First-principles data

DD-RSH-CAM gives silicon substituting for boron in NaBS2 in R-3c a transition level above valence band (+1/0) of 2.55 eV, a transition level below conduction band (+1/0) of 2.09 eV, a transition level above valence band (0/-1) of 2.80 eV and a transition level below conduction band (0/-1) of 1.85 eV.

hybrid DFT (HSE06) predicts that cobalt substituting for germanium in Ag2CdGeTeSe3 in Cm has a transition level above valence band (0/-1) of 0.23 eV, a transition level below conduction band (0/-1) of 0.47 eV, a transition level above valence band (-1/-2) of 0.57 eV and a transition level below conduction band (-1/-2) of 0.13 eV.

hybrid DFT (HSE06) predicts that O on F's site in BaTiF6 in R-3m has a transition level above valence band (0/-1) of 3.49 eV and a transition level below conduction band (0/-1) of 3.22 eV.

r²SCAN with HSE06 band edges gives nitrogen substituting for selenium in kesterite Cu2BeSnSe4 a transition level above valence band (0/-1) of 0.06 eV and a transition level below conduction band (0/-1) of 1.14 eV.